Cu_Al substitutional defect at the NiAl(110)/Ru(0001) coincidence-lattice interface, one solute atom per 0.93 nm², matched at 8:15 surface cells, rotated by 30°, Ru strained by -0.2% and -2.2% / r2SCAN meta-GGA (remark: not checked against measurements; an idealized interface, with no sites tried inside the Ru; the conductor would break within itself first) / free surface segregation energy, bulk NiAl substitutional site → NiAl fracture surface (negative when surface-bound) 0.10 eV